Calculated properties

PET-OMat-S (machine-learned potential) predicts that Sc2TeSe [R3m, No. 160] has a volume per atom of 22.9 Å³/atom.

PET-OMat-S (machine-learned potential) predicts that Zn2Si [Fm-3m, No. 225] has a formation energy of 0.11 eV atom⁻¹.

DFT (PBEsol) gives TaNbPd [P4/mbm, No. 127] (1:1 superlattice) a calculated energy band gap of 0.00 eV.

PET-OMat-S (machine-learned potential) predicts that PtAuAl [Cmmm] (1 + 1 superlattice) has a volume per atom of 15.9 Å³/atom.